DFT results

* Ir-Zn-Ga compound IrZnGa [No. 189]: DFT-HSE06 (remark: doubtful: it includes the strain energy of another functional's geometry) E_form -0.4 eV/atom
* Sc3In2Al3N8 (scandium indium aluminum nitride) [No. 10], neutral N_i center, 32-atom cell: DFT-r2SCAN largest displacement of a host atom 0.400 Å
* IrRh5S8 [I-4m2]: DFT-HSE06 theoretical gap between the highest occupied and lowest unoccupied levels 0.000 eV
* SbS2, Bi_S center (next to 1 Sb) in a sheet, 1 in 20: BLYP+D3 (remark: doubtful: the cells may differ in a second way, such as a distortion that only some of them made, so their differences needn't come from the stated change) IP 4.2 eV
* CrPdAs (chromium palladium arsenide) [No. 189]: DFT-PBEsol volume 15 Å³ per atom
* BaTa2Se3S3 [No. 8]: DFT-r2SCAN me* 0.99 mₑ
* Ca6AuSb2, (10-10) film, about 14 Å thick (on the ordered crystal's own axes), with La for the outermost Ca: DFT-r2SCAN workfunction 2.7 eV
* scheelite-type BaMoO4 [I41/a]: HSEsol theoretical largest spacing between adjacent energy levels near the Fermi level 5.684 eV, theoretical gap between the highest occupied and lowest unoccupied levels 5.684 eV; vs expt.: optical gap = 4.3 eV (scheelite, powder, solid-state synthesis at 900 C, crystallite size 154 nm, UV-Vis absorption)
* VFe4AlSi2 (vanadium iron aluminum silicide) [No. 166], (11-20) face, 5.9 Å film: DFT-PBEsol workfunction 4.9 eV
* Pt-Ni-Co compound Pt4NiCo5 [No. 65]: AM05 electronic density of states near the Fermi level (within about 0.4 eV) 1.231 states/eV per atom, DOS spin polarization near EF -60.30 %, largest local magnetic moment (spin contribution) 1.815 μB
* ordered Mg0.125Zn0.875O [No. 5], neutral Li_i center, 32-atom cell, from the pure elements: SevenNet-l3i5 (machine-learned potential) E_f -0.7 eV
* Y4CN [Imma], (110) surface, 5.0 Å film: DFT-r2SCAN workfunction 2.6 eV
* SiP [P-3m1], neutral Si vacancy, 36-atom cell, P-rich: r²SCAN+rVV10 (remark: doubtful: it includes the strain energy of another functional's geometry) E_f 2.4 eV
* Ta2WGe6 (tantalum tungsten germanide) [No. 21], (001) face, 6.7 Å film: DFT-PBEsol electronic density of states near the Fermi level (within about 0.2 eV) 0.818 states/eV per atom
* gamma-CuTi-type TiAg, Ni_Ag center, 25% Ni: DFT-PBEsol electronic density of states near the Fermi level (within about 0.4 eV) 0.628 states/eV per atom
* Ca3Au4Zn7 [P-1], neutral Zn vacancy (next to 4 Au, 4 Ca and 3 Zn), 28-atom cell: rev-vdW-DF2 electronic density of states near the Fermi level (within about 0.4 eV) 0.410 states/eV per atom
* BaPdGaGe2 (barium palladium gallium germanide) [No. 42]: DFT-PBEsol electronic density of states near the Fermi level (within about 0.4 eV) 0.370 states/eV per atom
* CsRbNa2SeS [No. 44]: MS2 (remark: doubtful: it includes the strain energy of another functional's geometry) E_form -1.2 eV/atom
* MnAu8Cu2, (110) film, about 8 Å thick (on the ordered crystal's own axes), with Ag for the outermost Au: DFT-r2SCAN electronic density of states near the Fermi level (within about 0.2 eV) 0.340 states/eV per atom, largest local magnetic moment (spin contribution) 4.423 μB
* BaAsF [No. 12], (010) face, 8.9 Å film: rev-vdW-DF2 (remark: doubtful: it includes the strain energy of another functional's geometry) surface energy per unit area 0.5 J/m²
* Co-Al compound CoAl3 [No. 136]: DFT-HSE06 electronic density of states near the Fermi level (within about 0.4 eV) 0.199 states/eV per atom
* ordered Hf2Ge0.5Si0.5 [No. 97], (100) face, 13.1 Å film: DFT-r2SCAN workfunction 2.9 eV
* TiBiAl2O6 [R3], Ru substituting for Ti, 1 in 4: DFT-HSE06 electronic density of states near the Fermi level (within about 0.4 eV) 0.138 states/eV per atom, DOS spin polarization near EF 72.63 %, net spin magnetization integrated over the cell 2 μB, largest local magnetic moment (spin contribution) 0.539 μB
* selenium(IV) oxide [No. 19], N_O center (1-fold site), 1 in 16: HSE06+D3 cell length a 4.324 Å, b-axis length 5.099 Å, c 8.122 Å, mean shortest interatomic distance from the doping site 1.785 Å, per-atom volume change ΔV/V0 -1.486 %